Calculated properties

Crystal; Symmetry; System; Theory; Remark; ¹⁷⁷Hf isotropic hyperfine parameter a_iso [MHz]; ¹⁷⁷Hf anisotropic hyperfine parameter b (A∥ = a + 2b) [MHz]
monoclinic HfO2; P21/c; F on O's site next to Y on Hf's site, charge -1, spin 1/2, on the O site with 3 Hf at a mean 2.08 Å, about C1 symmetry, nucleus: Hf with 6 O at 2.07 to 2.27 Å and 1 F at 2.16 Å, with the most spin; PBEsol on HSE06 geometries; "hardly checked against measurements for such a metal; the orbital term is left out, and may be large; the isotropic part lacks core polarization"; 6.69; 6.56